{"formula": "K2SrSnTe4", "sg": "I-42m, tetragonal", "case": "[100] axis strained uniaxially by +1.5%", "xc": "DFT-HSE06", "calculated smallest direct gap [eV]": 1.771}
{"formula": "ZrV3", "sg": "Fm-3m, cubic", "xc": "DFT-HSE06", "density of states within about 0.2 eV of the Fermi level [states/eV per atom]": 1.077, "mean Fermi velocity [10⁵ m/s]": 4.477}